First-principles data

Calculations on ordered Sn0.5Si0.3Ge0.2 [Cm] with r2SCAN+rVV10 yield a N(E) within ~0.2 eV of EF of 0.038 states/eV per atom. With r2SCAN, we obtain for V6RuCo [Pm-3] (uniaxial strain ∥ [001]: -1%) a N(E) within ~0.2 eV of EF of 0.772 states/eV per atom, an E(ε) − E(0) of 1.463 meV per atom and a uniaxial stress σ (positive in tension) of -3.617 GPa. Calculations on Mn6FeAlO2 [Fm-3m] with MS-B86bl yield a N(E) within ~0.2 eV of EF of 0.395 states/eV per atom, a spin polarization ratio near the Fermi energy of -42.08 % and a maximum spin magnetic moment on a single atom of 3.149 μB. With BEEF-vdW, we obtain for Ga3BN3P [Cm] a N(E) within ~0.2 eV of EF of 0.033 states/eV per atom.